First-principles data

[r2SCAN+SOC] TlC6OF5 (P-1), electrons: thermopower S with 1e+18 carriers/cm³ at 900 K = -598 μV/K, thermopower S with 1e+19 carriers/cm³ at 900 K = -400 μV/K, thermopower S with 1e+20 carriers/cm³ at 900 K = -210 μV/K, thermopower S with 1e+21 carriers/cm³ at 900 K = -67 μV/K
[HSE06+SOC] dipotassium triselenide (No. 36): thermoelectric power of the undoped crystal at 900 K = -714 μV/K